Calculated properties

When a t-ZrO2 (101) slab in vacuum (P42/nmc, 6 cation layers) (2 Lu on Zr sites and 1 O vacancy per 45 Å² cell, dopants in the innermost layers, clean surfaces, indices of the 3.6 × 3.6 × 5.2 Å bulk cell) is calculated with r2SCAN+rVV10 (remark: not checked against measurements; the doped film is only metastable), the average ECN of Lu is 7.3, the average bond length around lutetium is 2.274 angstrom, the average Bader charge of Lu is 2.16 e, the minimum Lu–Lu separation is 3.51 angstrom, the minimum distance between Lu and the oxygen vacancy is 4.05 angstrom and the mean per-bond change in bond vector at large distances from the dopants is 0.12 angstrom.